First-principles data

According to SevenNet-0 (machine-learned potential), Ga3NPAs (Imm2) has a formation enthalpy of -0.19 eV/atom.

According to r2SCAN+D3(BJ), Ca2Ag2Te2ICl (C2/m) has a formation enthalpy of -1.40 eV/atom.